Within r²SCAN+D3, a-Ge0.16Sb0.24Se0.6 (remark: a learned potential made the glass) is found to have a formation energy E_f of -0.185 eV atom⁻¹.